Be2GeO4 [R-3]
functional: r2SCAN meta-GGA
density: 3.87 g/cc
formation energy with respect to competing phases: -9 meV/atom
crystal binding energy relative to isolated atoms: 5.72 eV/atom
measured: density 3.868 g/cm³ (R-3)

ThSi2-type yttrium disilicide
functional: r2SCAN meta-GGA
density: 4.18 g/cc
formation energy with respect to competing phases: 78 meV/atom
crystal binding energy relative to isolated atoms: 5.05 eV/atom
DOS at the Fermi level: 0.42 per eV per atom
measured: density 4.39 g/cm³ (tetragonal, theoretical density)

LiGa2Al4SnAs7 [P3m1]
functional: r2SCAN meta-GGA
density: 4.31 g/cc
formation energy with respect to competing phases: 12 meV/atom
crystal binding energy relative to isolated atoms: 3.53 eV/atom

Ti3W2ReSi12 [C222]
functional: r2SCAN meta-GGA
density: 7.09 g/cc
formation energy with respect to competing phases: 22 meV/atom
crystal binding energy relative to isolated atoms: 5.62 eV/atom
DOS at the Fermi level: 0.49 per eV per atom

La2Te5 [Cmcm]
functional: r²SCAN+rVV10
density: 6.77 g/cc
formation energy with respect to competing phases: 0 meV/atom
crystal binding energy relative to isolated atoms: 4.42 eV/atom
DOS at the Fermi level: 0.18 per eV per atom

TlAsSe2 [Cc]
functional: r²SCAN+rVV10
density: 6.35 g/cc
formation energy with respect to competing phases: 18 meV/atom
crystal binding energy relative to isolated atoms: 2.97 eV/atom

PdTe4 [Pmna]
functional: r²SCAN+rVV10
density: 7.29 g/cc
formation energy with respect to competing phases: 69 meV/atom
crystal binding energy relative to isolated atoms: 3.03 eV/atom
DOS at the Fermi level: 0.38 per eV per atom

ZnGaGeN3 [P2_1]
functional: r2SCAN meta-GGA
density: 6.07 g/cc
formation energy with respect to competing phases: 4 meV/atom
crystal binding energy relative to isolated atoms: 4.17 eV/atom

TiTa3C2N2 [R-3m]
functional: GGA-PBEsol
density: 12.78 g/cc
formation energy with respect to competing phases: 62 meV/atom
DOS at the Fermi level: 0.35 per eV per atom

Na2Li2Ni2Si17 [I4_1/amd], spin-restricted
functional: HSE06 hybrid DFT
density: 2.73 g/cc

MnNb3Se6 [P6_322]
functional: r2SCAN meta-GGA
density: 6.37 g/cc
formation energy with respect to competing phases: -10 meV/atom
crystal binding energy relative to isolated atoms: 4.82 eV/atom
DOS at the Fermi level: 0.36 per eV per atom

Ti4VN4 [I4/m]
functional: r2SCAN meta-GGA
density: 5.35 g/cc
crystal binding energy relative to isolated atoms: 6.45 eV/atom
DOS at the Fermi level: 0.351 per eV per atom

CsIn5(TeO3)4Br8 [P1]
functional: r²SCAN+rVV10
density: 5.08 g/cc
crystal binding energy relative to isolated atoms: 3.69 eV/atom

dysprosium fluorosulfide (DySF) [P4/nmm]
functional: r²SCAN+rVV10
density: 7.45 g/cc
formation energy with respect to competing phases: -38 meV/atom
measured: density 7.31 g/cm³ (tetragonal PbFCl type, X-ray density)

TaNbN2 [P-6m2]
functional: r2SCAN meta-GGA
density: 11.79 g/cc
crystal binding energy relative to isolated atoms: 7.27 eV/atom
DOS at the Fermi level: 0.165 per eV per atom

LaNiGa2 [Cmcm]
functional: r2SCAN meta-GGA
density: 7.26 g/cc
formation energy with respect to competing phases: 27 meV/atom
crystal binding energy relative to isolated atoms: 4.21 eV/atom
DOS at the Fermi level: 0.50 per eV per atom

K3Li2AlGe2S8 [P1]
functional: r2SCAN meta-GGA
density: 2.19 g/cc
formation energy with respect to competing phases: 35 meV/atom
crystal binding energy relative to isolated atoms: 3.70 eV/atom

LiGa3SnP4 [R3m]
functional: r²SCAN+rVV10
density: 3.96 g/cc
formation energy with respect to competing phases: 35 meV/atom
crystal binding energy relative to isolated atoms: 3.60 eV/atom

pilsenite (Bi4Te3) [R-3m]
functional: r²SCAN+D4
density: 8.67 g/cc
measured: density 8.45 g/cm³ (pilsenite)

Mg4BiSb2Te [R-3m]
functional: optB86b-vdW
density: 4.82 g/cc
formation energy with respect to competing phases: 36 meV/atom
DOS at the Fermi level: 0.07 per eV per atom

Tl2VO4 [P-3m1]
functional: r²SCAN+U
density: 7.48 g/cc
formation energy with respect to competing phases: 22 meV/atom

Hf5N4 [I4/m]
functional: r2SCAN meta-GGA
density: 13.64 g/cc
formation energy with respect to competing phases: 42 meV/atom
crystal binding energy relative to isolated atoms: 7.43 eV/atom
DOS at the Fermi level: 0.41 per eV per atom

Cs2Te2 [Pbam]
functional: r²SCAN+rVV10
density: 4.94 g/cc
formation energy with respect to competing phases: -43 meV/atom
crystal binding energy relative to isolated atoms: 2.74 eV/atom

NdCd3P3 [P6_3/mmc]
functional: r2SCAN meta-GGA
density: 5.70 g/cc
formation energy with respect to competing phases: -14 meV/atom

Zn3HfTaN5 [P21]
functional: r2SCAN meta-GGA
density: 8.06 g/cc
formation energy with respect to competing phases: 19 meV/atom
crystal binding energy relative to isolated atoms: 5.13 eV/atom

CoZn [P4/mmm]
functional: r2SCAN meta-GGA
density: 8.55 g/cc
formation energy with respect to competing phases: 63 meV/atom
crystal binding energy relative to isolated atoms: 3.09 eV/atom
DOS at the Fermi level: 0.35 per eV per atom

Ni3ZnGa2 [P6/mmm]
functional: r2SCAN meta-GGA
density: 7.60 g/cc
formation energy with respect to competing phases: 63 meV/atom
crystal binding energy relative to isolated atoms: 3.80 eV/atom
DOS at the Fermi level: 0.37 per eV per atom

PbNd3Sn3TaO14 [P3_121]
functional: r2SCAN meta-GGA
density: 7.72 g/cc
formation energy with respect to competing phases: 15 meV/atom

Fe5Co24 [I-43m]
functional: r2SCAN meta-GGA
density: 8.80 g/cc
formation energy with respect to competing phases: 61 meV/atom
crystal binding energy relative to isolated atoms: 4.73 eV/atom
DOS at the Fermi level: 0.93 per eV per atom

MoGeAs [Pnma]
functional: HSE06 hybrid DFT
density: 8.53 g/cc
formation energy with respect to competing phases: 195 meV/atom

CsBaP [Pbcn]
functional: r²SCAN+rVV10
density: 4.40 g/cc
formation energy with respect to competing phases: 34 meV/atom
crystal binding energy relative to isolated atoms: 3.07 eV/atom

AlSi2P [R3m]
functional: r²SCAN+rVV10
density: 2.32 g/cc
formation energy with respect to competing phases: 81 meV/atom
crystal binding energy relative to isolated atoms: 4.51 eV/atom